Crystal; Case; Functional; Remark; Result
Si–N bond scission by aqueous HF/CH3COOH in the SiN_x model cluster Si(NH2)3-N(SiH3)2; 3 further explicit waters, etchant at 1 mol/L, its parts already together, associative path; LC-ωPBE-D3(BJ)/SMD//B3LYP-D4; "this method missed its lab check; the change with temperature is unreliable; probably overstates the barrier, as another protonated group would leave first; another path, with a much lower barrier, may be taken instead; ωB97M-V's Si-N barriers are far below those from measured etch rates"; log10 of the Eyring rate per bond in s⁻¹ (80 °C, 1 mol/L of preassociated etchant) -0.3
a-SiO2 with F at an areal density of 4.1 × 10¹⁴ cm⁻²; etch step (*O)2SiF2 + CF4(g) → (*O)SiF3 + *OCF3 (CF4 breaking the Si-O back bond), at the Si that starts bonded to F at 1.56, F at 1.58, O at 1.60 and O at 1.61 Å, whose 1.61 Å bond breaks, 1.45 nm² cell; r²SCAN+rVV10; "not checked against measurements; one patch of a glass that a learned potential made; one site of one small amorphous model; the surface is metastable, as it has a lower form"; "adsorption energy before reaction (negative if bound) -0.33 eV; reaction energy (from the separated reactants to the product) 0.11 eV"